Simulation summary

According to r2SCAN+D3(BJ), a neutral Te vacancy in ZnTe [R-3m] (28-atom cell, Te-rich) has a formation enthalpy of 2.5 eV.

According to r2SCAN+rVV10, Pt-site Au (AuPt) in Ru5Pt4 intermetallic [I4/mmm] (1 out of 12) (remark: doubtful: it includes the strain energy of another functional's geometry) has a substitution energy E_sub of 1.0 eV.

According to HSEsol, a (010)-oriented surface of Lu2Pt intermetallic [Pnma] (4.6 Å thick) has an E_vac − EF of 2.9 eV.

At the r2SCAN+SOC level, Sn-site Pb (PbSn) in Ti2SnN (titanium tin nitride) [P63/mmc] (1 out of 8) shows an electronic density of states near the Fermi level (within about 0.4 eV) of 0.622 states/eV per atom.

According to PBEsol, Al substituting for Ge in TaNb2Ge2 [P4/mbm] (1 in 12) has an electronic density of states near the Fermi level (within about 0.4 eV) of 0.534 states/eV per atom.

At the WC level, a (001) film of TiSe2 (titanium selenide) (film thickness ~8 Å) shows an E_vac − EF of 5.4 eV.

At the r2SCAN level, a (110)-oriented surface of YScIrNi intermetallic [F-43m] (6.9 Å thick) shows a surface energy γ of 1.5 J m-2.

According to MACE-MPA-0 (machine-learned potential), CoNi3B4 (cobalt nickel boride) [Cm] has an average volume per atom of 8 A^3/atom.

At the vdW-DF2 level, a (101) film of NbIr (about 9 Å thick, with V for the outermost Nb) shows an E_vac − EF of 4.3 eV.

According to PBEsol, a neutral Gd vacancy (site 2 of 2) in Gd2V2O7 [P-1] (44-atom cell) (remark: not the ground state) has a cell spin magnetic moment of 54 μ_B and a maximum local spin moment of 6.861 μ_B.

At the r2SCAN+rVV10 level, the neutral Au vacancy (VAu) in Ni2AuGa intermetallic [P4/mmm] (32 atoms per supercell) shows an electronic density of states near the Fermi level (within about 0.4 eV) of 0.717 states/eV per atom.

At the HISS level, the (110) surface of TaMo2 [P4/mmm] (9.0 Å film) shows an E_vac − EF of 4.7 eV.